Computed values

| formula | symmetry | system | functional | remark | surface energy per unit area [J m-2] |
|---|---|---|---|---|---|
| Cs2AgNbS4 | Fddd, orthorhombic | (010) surface plane, 10.6 Å film | DFT (LDA) | doubtful: it includes the strain energy of another functional's geometry | 0.27 |
| Fe3SnGe | R-3m, rhombohedral | (10-11) surface plane, 12.7 Å film | PET-OMat-S (machine-learned potential) | - | 1.10 |
| Cd2SSe | Pmmn, orthorhombic | (100) surface plane, 7.8 Å film | rMS-RPBEl | doubtful: it includes the strain energy of another functional's geometry | 0.37 |
| chalcopyrite CdSnSb2 | - | (110) surface plane, 4.6 Å film | SCAN+rVV10 | doubtful: it includes the strain energy of another functional's geometry | 0.47 |